Rb3Pb2I2Br5 (I4/mmm); r2SCAN+rVV10 shifted to the HSE06 gap; theoretical offset of the absorption onset above the band gap: 0.01 eV; direct absorption onset at α = 10 μm⁻¹: 3.16 eV; α_direct at λ = 589 nm: 0.00 per μm; ideal solar conversion efficiency of a 0.5 micron thick PV cell without phonon-assisted absorption: 12.1 %
TcMgCl6 (C2/m); r2SCAN+rVV10; effective mass of electrons: 1.80 mₑ
AlGaK2Se4 (I-4); r2SCAN+rVV10; in-plane electron effective mass m*ab: 0.30 mₑ; electron mass parallel to the c-axis: 0.35 mₑ
InMnKI4 (P21/m); r2SCAN+U+rVV10; Mn-site μ_spin magnitude (incl. SOC): 4.49 μ_B
CoLiKO3 (Cmcm); r2SCAN+U; electron mass parallel to the c-axis: 0.80 mₑ; me*[100]: 0.98 mₑ
AlGaNa2S4 (I-4); r2SCAN meta-GGA; atomic volume: 23 Å³/atom
CoY2RaO5 (Immm); HSE06 hybrid DFT; theoretical Eg^dir: 3.53 eV; theoretical Eg (with SOC): 3.54 eV
ZnCuHf (Immm); r2SCAN meta-GGA; unscreened free-carrier plasma energy ħω_p: 5.40 eV; lowest bare plasma energy over all polarisations: 4.29 eV; first (lowest) plasmon energy: 15.28 eV; localized surface plasmon resonance quality factor −ε1/ε2 at 633 nm: 0.28; solar energy absorption of an opaque layer: 41 %; visible transmittance T_vis at a film thickness of 10 nm: 26 %
NpK3Si2O8 (C2/m); r2SCAN meta-GGA; atomic volume: 15 Å³/atom
SnK2S6O21 (P-3); r2SCAN meta-GGA; S–O nearest-neighbor distance: 1.42 Å; Sn–O nearest-neighbor distance: 2.04 Å; K–O nearest-neighbor distance: 2.73 Å
Y2CeCaN4 (P2/m); r2SCAN meta-GGA; mean Ca Bader volume: 11.9 Å^3; mean Ce Bader volume: 16.8 Å^3; mean Y Bader volume: 13.2 Å^3; mean N Bader volume: 16.4 Å^3
C16H12BrNO2 (P-1); HSE06 hybrid DFT; theoretical band gap: 3.7 eV